crystal  case  theory  remark  energy difference from the polar Pca2_1 phase, E − E(Pca2_1) [meV per formula unit]
monoclinic ZrO2 of space group P21/c doped with V at a 12.5% cation-site fraction and N at a 6.25% anion-site fraction  stress-free, one quasi-random Zr28V4O60N4 cell  DFT (PBEsol)  not checked against measurements; the polar phase is strongly distorted; a more distorted form of the stress-free polar phase is lower  -37.5